First-principles data

Compound & Space group & System & Functional & ¹¹B Fermi contact term A_iso [MHz] & ¹¹B anisotropic hyperfine constant b (A∥ = a + 2b) [MHz] & ¹¹B quadrupolar coupling constant C_Q [MHz] & Atomic spin population (Voronoi partitioning) [electrons] \\
\hline
h-boron nitride & P6₃/mmc & beryllium atom occupying a boron lattice site neighboring a nitrogen vacancy (Be_{B}–V_{N}), at the measured lattice, charge -1, spin 1/2, about C2v symmetry, nucleus: B with 2 N at 1.47 to 1.52 Å, with the most spin, mean of 2 alike & DD-PBE0 on HSE06 geometries & 13.2 & 17.0 & 1.90 & 0.293 \\